DFT results

* Sn₂Zn₂LaBa (P3̄m1, trigonal), on the lattice of BaSrZn2Sn2: HSE06 hybrid DFT computed bandgap 0.00 eV
* YRu2Zn2C (P4/mmm): WC computed bandgap 0.00 eV
* B2 PdMn, +1.8% shear strain between [110] and [001]: rVV10 (remark: not the ground state) computed bandgap 0.00 eV; vs experimental value: unstrained PdMn (P4/mmm): band gap = 0 eV (metallic, no gap)
* In₄NPAs₂ (I4̄, tetragonal): HSE06 hybrid DFT computed bandgap 0.20 eV